Computed values

Q: What does HSE06 give for C on Si's site next to C on Si's site in 3C-SiC (space group F-43m) (3C polytype, charge +1, spin 1/2, about Cs symmetry)?
A: The total carbon spin population is 0.94 electrons and the total silicon spin population is 0.06 electrons.

Q: What does PBEsol on HSE06 geometries give for a substitutional Pd atom in diamond (carbon) (0 charge state, spin-1, near-C_3v symmetry)?
A: The total carbon spin population is 1.51 electrons and the total palladium spin population is 0.49 electrons.